DFT results

an adlayer of atomic Zr on Si-terminated ZrSi2(021) (axes c < a < b), 0.92 nm² cell
functional: r²SCAN+rVV10//rev-vdW-DF2
remark: not checked against measurements; the surface itself rearranges; at best metastable in rev-vdW-DF2; may be too high, as it was run without spin; may be far too high, as forms that rebuild the surface were set aside
E$_f$ per adsorbate at 13.1 nm⁻² (average, referenced to bulk Zr): -0.02 eV